Simulation summary

With HSE06, we obtain for In$_2$AlGaNAs$_3$ in Cm a mean distance from the N site to its 4 nearest neighbours of 2.090 Å.
Calculations on Ga$_3$AlNSb$_3$ in Cm with r2SCAN yield a mean distance from the N site to its 4 nearest neighbours of 2.103 Å.
Calculations on MgGeN$_2$O$_8$ in C2/m with r2SCAN yield a mean distance from the N site to its 4 nearest neighbours of 1.398 Å.
Calculations on InGa$_2$AlN$_2$As$_2$ in Cm with r2SCAN yield a mean distance from the N site to its 4 nearest neighbours of 2.059 Å.